Computed values

When an In atom (with a share of the trapped electrons; neighbours O at 2.15, 2.16, 2.27 and 2.43 Å; nearest metal Zn at 2.94 Å; 1.88 Å from the defect) at an O vacancy (charge 0; the missing O was bonded to 1 In and 2 Zn; nearest metals Zn at 1.9 Å, In at 1.9 Å, Zn at 2.3 Å, Ga at 2.8 Å and Ga at 3.0 Å) in amorphous InGaZnO4 is calculated with HSE06 on r²SCAN geometries (remark: such values missed their lab check, which had only other elements; a learned potential made the glass), the C_Q (e²qQ/h) of ¹¹⁵In is 192 MHz and the η (EFG) is 0.70.

When an In atom (bonded to 5 O; 3.37 Å from the defect) at interstitial H (charge -1; as H on metal; nearest metals In at 1.8 Å, In at 2.2 Å, In at 2.8 Å, In at 3.4 Å and In at 3.5 Å) in amorphous In2O3 is calculated with LAK on r²SCAN geometries (remark: such values missed their lab check, which had only other elements; a learned potential made the glass; usually not the lowest form at this charge), the C_Q (e²qQ/h) of ¹¹⁵In is 324 MHz.

When an In atom (bonded to 6 O; 2.70 Å from the defect) at interstitial H (charge +1; as a hydroxyl; nearest metals In at 2.7 Å, In at 2.7 Å, In at 2.9 Å, Ga at 2.9 Å and In at 3.0 Å) in amorphous ternary oxide containing indium and gallium in a mole ratio of 1 to 1 is calculated with LAK on r²SCAN geometries (remark: such values missed their lab check, which had only other elements; a learned potential made the glass), the C_Q (e²qQ/h) of ¹¹⁵In is 101 MHz.

We ran LAK on r²SCAN geometries on an In atom (bonded to 4 O; 3.82 Å from the defect) at an O vacancy (charge 0; the missing O was bonded to 2 In and 1 Ga; nearest metals Ga at 1.5 Å, In at 1.8 Å, Zn at 3.2 Å, In at 3.3 Å and Zn at 3.4 Å) in amorphous In-Ga-Zn oxide (In:Ga:Zn = 5:1:6) (remark: such values missed their lab check, which had only other elements; a learned potential made the glass; includes a lasting rearrangement of the glass) and found that its C_Q (e²qQ/h) of ¹¹⁵In is -212 MHz.

We ran r2SCAN meta-GGA on an In atom (bonded to 6 O; 3.91 Å from the defect) at interstitial H (charge -1; as a hydroxyl; nearest metals Ga at 2.4 Å, Ga at 2.7 Å, In at 2.7 Å, Ga at 2.8 Å and Ga at 3.1 Å) in amorphous In-Ga-Zn-O (In:Ga:Zn = 2:1:1) (remark: such values missed their lab check, which had only other elements; a learned potential made the glass; the structure isn't a minimum in HSE06; it may ionize in a larger cell; metals trap two of the electrons, and in HSE06 such forms are almost never as stable as charge +1) and found that its C_Q (e²qQ/h) of ¹¹⁵In is -159 MHz and its η (EFG) is 0.73.

We ran r²SCAN with semicore states on an In atom (bonded to 6 O at 2.14 to 2.36 Å) in amorphous In-Zn oxide (In:Zn = 1:3) (defect-free, quenched sample 4) (remark: such values missed their lab check, which had only other elements; a learned potential made the glass) and found that its C_Q (e²qQ/h) of ¹¹⁵In is -189 MHz.

We ran HSE06 on r²SCAN geometries on an In atom (bonded to 6 O at 2.06 to 2.44 Å) in amorphous In-Ga-Zn-O (In:Ga:Zn = 1:1:2) (defect-free, quenched sample 4) (remark: such values missed their lab check, which had only other elements; a learned potential made the glass) and found that its C_Q (e²qQ/h) of ¹¹⁵In is 223 MHz.

When an In atom (bonded to 5 O; 3.88 Å from the defect) at interstitial H (charge +1; as a hydroxyl; nearest metals In at 2.6 Å, In at 2.8 Å, In at 2.9 Å, In at 3.0 Å and Ga at 3.1 Å) in amorphous In-Ga-Zn oxide (In:Ga:Zn = 2:2:1) is calculated with r2SCAN meta-GGA (remark: such values missed their lab check, which had only other elements; a learned potential made the glass), the C_Q (e²qQ/h) of ¹¹⁵In is -204 MHz and the η (EFG) is 0.80.

We ran r2SCAN meta-GGA on an In atom (bonded to 5 O; 3.85 Å from the defect) at interstitial H (charge -1; as H on metal; nearest metals In at 1.9 Å, In at 2.1 Å, In at 3.0 Å, Zn at 3.3 Å and Ga at 3.6 Å) in amorphous In-Ga-Zn-O (In:Ga:Zn = 4:2:3) (remark: such values missed their lab check, which had only other elements; a learned potential made the glass; usually not the lowest form at this charge; the sign means little, as η is near 1) and found that its C_Q (e²qQ/h) of ¹¹⁵In is 83 MHz and its η (EFG) is 0.95.

We ran HSE06 on r²SCAN geometries on an In atom (bonded to 6 O; 3.48 Å from the defect) at an O vacancy holding two H (charge 0; as two H on metals; the missing O was bonded to 1 In and 2 Zn; nearest metals Zn at 2.2 Å, In at 2.2 Å, Zn at 2.4 Å, In at 2.9 Å and Zn at 3.2 Å) in amorphous In-Ga-Zn-O (In:Ga:Zn = 2:1:3) (remark: such values missed their lab check, which had only other elements; a learned potential made the glass) and found that its C_Q (e²qQ/h) of ¹¹⁵In is -91 MHz.

When an In atom (bonded to 6 O; 3.05 Å from the defect) at an O vacancy holding one H (charge -1; as H on metal; the missing O was bonded to 2 In and 2 Ga; nearest metals In at 2.0 Å, In at 2.3 Å, Ga at 2.3 Å, Ga at 2.3 Å and In at 2.9 Å) in amorphous In-Ga-Zn oxide (In:Ga:Zn = 3:2:1) is calculated with r2SCAN meta-GGA (remark: such values missed their lab check, which had only other elements; a learned potential made the glass; it may ionize in a larger cell; metals trap two of the electrons, and in HSE06 such forms are almost never as stable as charge +1), the C_Q (e²qQ/h) of ¹¹⁵In is -307 MHz and the η (EFG) is 0.85.

When an In atom (with a share of the trapped electrons; neighbours O at 2.03, 2.23, 2.25, 2.25 and 2.30 Å; nearest metal Zn at 2.79 Å; 2.03 Å from the defect) at an O vacancy (charge 0; the missing O was bonded to 3 In and 1 Zn; nearest metals Zn at 1.6 Å, In at 2.0 Å, In at 2.2 Å, In at 2.4 Å and In at 3.6 Å) in amorphous In-Ga-Zn-O (In:Ga:Zn = 5:1:3) is calculated with LAK on r²SCAN geometries (remark: such values missed their lab check, which had only other elements; a learned potential made the glass; it may ionize in a larger cell), the C_Q (e²qQ/h) of ¹¹⁵In is -157 MHz and the η (EFG) is 0.77.

We ran LAK on r²SCAN geometries on an In atom (bonded to 6 O at 2.17 to 2.45 Å) in amorphous In-Ga-Zn-O (In:Ga:Zn = 10:1:1) (defect-free, quenched sample 4) (remark: such values missed their lab check, which had only other elements; a learned potential made the glass) and found that its C_Q (e²qQ/h) of ¹¹⁵In is -138 MHz.

When an In atom (bonded to 6 O at 2.15 to 2.29 Å) in amorphous In-Ga-Zn-O (In:Ga:Zn = 3:1:2) (defect-free, quenched sample 3) is calculated with r2SCAN meta-GGA (remark: such values missed their lab check, which had only other elements; a learned potential made the glass), the C_Q (e²qQ/h) of ¹¹⁵In is -126 MHz and the η (EFG) is 0.81.

When an In atom (bonded to 5 O; to 6 O without the defect; 2.81 Å from the defect) at interstitial H (charge +1; as a hydroxyl; nearest metals In at 2.4 Å, In at 2.8 Å, In at 2.8 Å, In at 2.9 Å and Ga at 3.0 Å) in amorphous In-Ga-Zn oxide (In:Ga:Zn = 4:1:1) is calculated with LAK on r²SCAN geometries (remark: such values missed their lab check, which had only other elements; a learned potential made the glass), the C_Q (e²qQ/h) of ¹¹⁵In is 357 MHz.

When an In atom (bonded to 5 O; 3.11 Å from the defect) at an O vacancy holding two H (charge +2; as one H on metal and a hydroxyl; the missing O was bonded to 3 Ga; nearest metals Ga at 1.8 Å, Ga at 2.4 Å, Ga at 2.8 Å, Ga at 2.9 Å and Ga at 3.1 Å) in amorphous In-Ga-Zn-O (In:Ga:Zn = 1:4:1) is calculated with r2SCAN meta-GGA (remark: such values missed their lab check, which had only other elements; a learned potential made the glass), the C_Q (e²qQ/h) of ¹¹⁵In is 379 MHz and the η (EFG) is 0.56.

We ran HSE06 on r²SCAN geometries on an In atom (with a share of the trapped electrons; neighbours O at 2.10, 2.13, 2.17 and 2.28 Å; nearest metal In at 2.83 Å; 4.34 Å from the defect) at interstitial H (charge -1; as a hydroxyl; nearest metals In at 2.4 Å, In at 2.7 Å, In at 2.7 Å, In at 2.7 Å and In at 2.8 Å) in amorphous In-Zn oxide (In:Zn = 5:1) (remark: such values missed their lab check, which had only other elements; a learned potential made the glass; it may ionize in a larger cell; metals trap two of the electrons, and in HSE06 such forms are almost never as stable as charge +1) and found that its C_Q (e²qQ/h) of ¹¹⁵In is 287 MHz and its η (EFG) is 0.59.

We ran r2SCAN meta-GGA on an In atom (bonded to 6 O; 3.94 Å from the defect) at interstitial H (charge +1; as a hydroxyl; nearest metals Zn at 2.4 Å, Zn at 2.4 Å, In at 2.6 Å, Zn at 2.8 Å and Zn at 2.9 Å) in amorphous In-Ga-Zn-O (In:Ga:Zn = 3:1:1) (remark: such values missed their lab check, which had only other elements; a learned potential made the glass) and found that its C_Q (e²qQ/h) of ¹¹⁵In is 182 MHz and its η (EFG) is 0.56.